Compound & Theory & Remark & Activation barrier from the adsorbed reactant [eV] \\
\hline
reaction cyclo[C(CH3)(SiCl2)CHCHCHCH]* → (MeCp)* + SiCl2* on Si-terminated ZrSi2(021) (axes c < a < b) & optB88-vdW//rev-vdW-DF2 & the same calculation in rev-vdW-DF2 missed its lab check & 0.69 \\
loss of one F atom from adsorbed AlFI3 to the Al/Ir-terminated IrAl(110) surface, leaving AlI3* and F* & rev-vdW-DF2 & this method missed its lab check; a bond is so stretched that an adsorbate may be little more than its pieces; the barrier may be far too high, as the path may not begin at the reactant's lowest pose; only an estimate, as no saddle converged & 1.75 \\